Task: estimate the GGA-PBEsol result for Cu4 S4 Zr1 in I-42m, no. 121.
Answer: strong-absorption onset (α = 10 μm⁻¹) 2.194 eV, optical reflectivity at a wavelength of 589 nm 37.15 %, index of refraction at 589 nm 4.097, imaginary part of the refractive index at 589 nm 0.308, index of refraction at 193 nm 2.478 and imaginary part of the refractive index at 193 nm 1.713

Q: What does PET-OMat-S (machine-learned potential) give for Ba5 Mg6 in P-6m2, no. 187?
A: The bulk modulus B is 15 GPa.

Task: estimate the GGA-PBEsol result for Co2 Fe5 Pt1 in I-4m2, no. 119 (remark: doubtful: the cells may differ in a second way, such as a distortion that only some of them made, so their differences needn't come from the stated change).
Answer: average volume per atom 11.6 Å³ per atom

Q: What does HSE give for Bi2 H2 S1 Te1 in P-3m1, no. 164?
A: The calculated bandgap is 0.00 eV.

Task: estimate the DFT-LDA result for CoCr2Se4 in C2/m (+1.5% biaxial strain in the (001) plane) (remark: doubtful).
Answer: net spin moment 0.60 Bohr magnetons per atom

Task: estimate the MACE-MPA-0+D3(BJ) (machine-learned potential) result for HfZr3S6Se2 in R-3m (on the lattice of TiZr3S6Se2).
Answer: arithmetic mean of the Voigt and Reuss shear moduli 28.39 GPa, Hill Young's modulus E_H 72.83 GPa, elastic constant C11 91.58 GPa, elastic constant C12 32.78 GPa, elastic constant C13 36.17 GPa and elastic constant C33 112.7 GPa

Q: What does GGA-PBEsol give for Al3 Co3 Pt2 in R-3m, no. 166?
A: The formation energy from the elements is -0.30 eV per atom.

Task: estimate the GGA-PBEsol result for Nb1 Si1 V2 in Ama2, no. 40.
Answer: DOS within ~0.2 eV of E_F 1.351 states/eV per atom, arithmetic mean of the Voigt and Reuss shear moduli 66.74 GPa, Hill Young's modulus E_H 180.2 GPa, ν (Hill average) 0.350, v_L (polycrystal) 6.578 km/s and transverse sound velocity v_t of the polycrystalline aggregate 3.160 km/s

Q: What does AM05 give for Ba1 Na1 Te3 Y1 in Cmcm, no. 63?
A: The average electron effective mass is 0.47 m_e.

Task: estimate the EAM (force field) result for Ag1 Al8 Ni1 Pt2 in P2/m, no. 10.
Answer: arithmetic mean of the Voigt and Reuss shear moduli 47.44 GPa, Hill Young's modulus E_H 125.9 GPa, ν (Hill average) 0.327, v_L (polycrystal) 5.144 km/s, transverse sound velocity v_t of the polycrystalline aggregate 2.607 km/s and θ_D from elastic constants 350.3 K

Q: What does MACE-MPA-0 (machine-learned potential) give for Co1 Ir1 Pt2 Sc4 in R-3m, no. 166?
A: The formation energy from the elements is -0.96 eV per atom.

Task: estimate the HSE result for Nb1 Ni2 Ru2 W1 in Imm2, no. 44.
Answer: formation energy from the elements 0.08 eV per atom